Q: What does r2SCAN+rVV10 give for the reaction RuO3(OH)* + H2 → (RuO3(OH)·H2)* (with its H-H bond parted) on AlN(0001), with NH2 on three in four of the top Al atoms and NH3 on the rest, carrying the product of N-H* + RuO4 → N-RuO3(OH)* (cell footprint 1.00 nm²) (remark: not checked against measurements; a higher saddle may lie on the way; the polar slab has an unscreened field; the reference surface relaxed to a lower form; the surface rearranged as it relaxed)?
A: The transition-state energy (relative to the separated reactants) is 0.43 eV and the largest barrier from a minimum on the path itself is 0.47 eV.

Q: What does transition-state theory on rev-vdW-DF2//r2SCAN+rVV10 give for the reaction N-H* + Si(nPr)Cl3 → N-Si(nPr)Cl2* + HCl (Si(nPr)Cl3 = trichloro(propyl)silane) on a-Si3N4 surface bearing 4.3 NH2 groups and 4.3 NH groups per nm² (1.16 nm² supercell, gas pressure 10 Pa) (remark: this method missed its lab check on sticking probabilities; its edge-sharing tetrahedra may be unusually reactive; one patch of a glass that a learned potential made; the slab has a lower form)?
A: The log10 of the net rate per site in s⁻¹, ignoring competing reactions (150 °C) is -2.9, the log10 of the net rate per site in s⁻¹, ignoring competing reactions (250 °C) is -2.9, the log10 of the net rate per site in s⁻¹, ignoring competing reactions (350 °C) is -2.9 and the log10 of the net rate per site in s⁻¹, ignoring competing reactions (450 °C) is -2.9.